Simulation summary

formula	system	theory	remark	E_seg at the most stable site, relative to a bulk TiSi2 interstitial site (negative = bound) [eV]
interstitial B at the metastable form of the coincidence interface of C54 TiSi2(001) with N-terminated TiN(111)	one solute atom per 1.38 nm², matched at 7:19 surface cells, rotated by 4.2°, TiN strained by -3.1% and -3.6%, with a the shortest axis and c the longest	DFT-r2SCAN	not checked against measurements; an idealized interface, with no sites tried inside the TiN; the clean interface may be only metastable	-1.12